With r²SCAN, we obtain for CdTe:In (F-43m, N_In = 9.0×10²⁰ cm⁻³, 6.25% of Cd sites) (periodically repeated neutral dopants, r2SCAN+rVV10 lattice constants of the pristine host, site symmetry -43m) (remark: not checked against measurements) a mean NN distance d_NN of In of 2.937 Å, a displacement Δr of In relative to the host lattice site of 0.00 Å, a total magnetic moment per dopant of 0.93 μ_B and an average first-nearest-neighbor (1NN) distance at the host site prior to substitution of 2.822 Å.